First-principles data

Task: estimate the r2SCAN result for Na₂BrI [R3̄m, No. 166] (P2/m order with 50% unlike pairs).
Answer: energy relative to the R3̄m ordering -0.001 meV/atom

Q: What does r2SCAN give for CuAl₈ [I4/mmm, No. 139] (-1% biaxial strain in the (001) plane)?
A: The average DOS within approximately ±0.2 eV of the Fermi level is 0.303 states/eV per atom, the strain energy per atom is 2.356 meV/atom and the average in-plane normal stress (+ tensile, − compressive) is -2.294 GPa.

Task: estimate the r2SCAN result for TiV2CrN4 [P2/m] (remark: doubtful).
Answer: magnetic moment per atom 0.36 μB/atom

Q: What does HSE06 give for LaAu6Si2 [P4/mmm]?
A: The average DOS within approximately ±0.2 eV of the Fermi level is 0.324 states/eV per atom.

Task: estimate the MACE-MPA-0 (machine-learned potential) result for B8 beryllium telluride.
Answer: formation enthalpy 0.08 eV per atom

Q: What does GFN1-xTB (tight binding) give for InGa₂Al₂P₅ [I4̄m2, No. 119]?
A: The V/N is 22.6 Å3/atom.

Task: estimate the PET-OMat-S+D3(BJ) (machine-learned potential) result for Mo₃S₂Se₄ [Cm, No. 8].
Answer: lowest zone-center optical phonon frequency (negative if imaginary) 98.07 cm^-1

Q: What does PBEsol give for Fe₆PtNi [Fm3̄m, No. 225] (+0.75% biaxial strain in the (110) plane)?
A: The magnetic moment per atom is 2.07 μB/atom.

Task: estimate the HSE06 result for Co₄AgFe [Pmm2, No. 25] (remark: doubtful: it includes the strain energy of another functional's geometry).
Answer: formation enthalpy 0.07 eV per atom

Task: estimate the r²SCAN+SOC result for Pd₂AgSn [P4/mmm, No. 123].
Answer: formation enthalpy -0.31 eV per atom

Q: What does rVV10 give for MnBr₂Cl [Ama2, No. 40]?
A: The computed bandgap is 0.00 eV.

Q: What does PBEsol give for In₃PSb₂ [Cm, No. 8]?
A: The formation enthalpy is 0.02 eV per atom.

Task: estimate the MACE-MPA-0 (machine-learned potential) result for Pt₆Mn₅Cu [C2/m, No. 12] (remark: not the ground state).
Answer: Voigt–Reuss–Hill shear modulus 60.03 GPa, Young's modulus (Voigt–Reuss–Hill average) 160.2 GPa, Poisson's ratio (Voigt–Reuss–Hill average) 0.334, longitudinal sound speed in the polycrystalline material 4.162 km/s, polycrystalline shear wave velocity 2.077 km/s and Debye temperature from elastic constants 281.3 K

Q: What does PBEsol give for La₃Ir₇Pd₂ [R3̄m, No. 166]?
A: The average DOS within approximately ±0.4 eV of the Fermi level is 0.825 states/eV per atom, the Voigt–Reuss–Hill shear modulus is 62.50 GPa, the Young's modulus (Voigt–Reuss–Hill average) is 169.9 GPa, the c11 is 295.1 GPa, the c12 is 183.6 GPa and the c13 is 132.7 GPa.

Task: estimate the GW (G₀W₀@r²SCAN) result for PdO2F2 [P-1] (at 0.5 GPa).
Answer: computed bandgap 2.61 eV

Task: estimate the MS-B86bl result for double perovskite Cs₂AgAsCl₆.
Answer: computed direct band gap 2.493 eV

Task: estimate the SevenNet-0 (machine-learned potential) result for AlPO4 [P6422] (-2% biaxial strain in the (0001) plane).
Answer: strain energy per atom 3.957 meV/atom and average in-plane normal stress (+ tensile, − compressive) -2.189 GPa

Q: What does PET-MAD-S 1.6 (machine-learned potential) give for Ta₂Pt₃ [Cmcm, No. 63] (remark: without LO-TO splitting)?
A: The highest optical phonon frequency at Γ is 175 cm^-1.

Q: What does r2SCAN give for V₃Mo₃Si₂ [R32, No. 155] (+5.4% shear strain between [1-100] and [0001])?
A: The average DOS within approximately ±0.2 eV of the Fermi level is 0.385 states/eV per atom, the strain energy per atom is 17.97 meV/atom and the shearing stress (τ) is 7.882 GPa.

Task: estimate the HSE06 result for hexagonal Mn₃Sn (at 2 GPa).
Answer: magnetic moment per atom 3.15 μB/atom

Q: What does PET-OMat-S (machine-learned potential) give for Cd₄S₂SeTe [R3m, No. 160]?
A: The V/N is 23.4 Å3/atom.

Task: estimate the PBEsol result for La2S2Te [I4/mmm].
Answer: V/N 29.0 Å3/atom

Task: estimate the PET-OMAD-S (machine-learned potential) result for Mg₄YSe₅ [I4/mmm, No. 139].
Answer: formation enthalpy -1.37 eV per atom

Q: What does HSE06+D3 give for Xe [P63/mmc] (at 2 GPa)?
A: The computed direct band gap is 7.530 eV.
As measured, Xe (solid, Fm-3m) at ambient pressure has a band gap of 9.28 eV (exciton absorption spectrum).